Calculated properties

Formula, Space group, Method, Result
Au₉LaSn₂, R-3m, DFT (r2SCAN), real dielectric function ε1(633 nm) -5.1; imaginary relative permittivity (2nk) at 633 nm 20
K4Cu3F10, I4/mmm, r2SCAN+U, largest local spin moment inside an integration sphere 0.81 Bohr magnetons
FeNbTe₅, Cmcm, r2SCAN+rVV10, magnetization M 0.0 μ_B/atom
CsF₈Np, P4/nmm, r2SCAN+SOC, spin splitting of the valence band 0.00 meV; spin-splitting parameter α of the valence band 0.00 eV Å; conduction-band spin splitting Δc 0.00 meV; CB spin-splitting coefficient α 0.00 eV Å
MnO₄SnZn, Imma, r2SCAN+U, K/μ 2.43; speed of sound (longitudinal) 6.28 km/s; vt 3.24 km/s; vm 3.63 km/s; θD 471 K; amorphous limit of the lattice thermal conductivity 1.4 W/mK
La11Mn3C18, R-3, DFT (r2SCAN), E_f -0.4 eV per atom
FeIrLaO₆, P312, hybrid DFT (HSE06), size of the largest magnetic moment inside any iron atomic sphere 4.00 Bohr magnetons; size of the largest magnetic moment inside any iridium atomic sphere 1.23 Bohr magnetons
F₈Fe₂Zr, C2/m, r2SCAN+U, "band-gap shift per unit pressure -7.6 meV/GPa; calculated volumetric deformation potential of the energy gap 0.38 eV; calculated volume deformation potential of the minimum direct band gap 0.38 eV; relative change in magnetic moment per unit volumetric strain, (dM/M)/(dV/V) 0.01; K 50.0 GPa"
Cl₁₂Fr₄MnSb₂, R-3m, r2SCAN+U+rVV10, Sb quadrupolar coupling constant CQ (absolute value) 116 MHz; Sb NQR frequency ν_NQR (highest line) 34.7 MHz
Cu₂Pt₂Ti, C2/m, DFT (r2SCAN), resistivity–mean free path product along the worst axis 16.7 ×10⁻¹⁶ Ω m²
AgF₆Fr₂Ga, Fm-3m, DFT (r2SCAN), energy separation between the two highest valence bands 0.00 eV
Fr2NbAt6, I4/mmm, r2SCAN+rVV10, magnitude of ms(Nb) with SOC 0.90 Bohr magnetons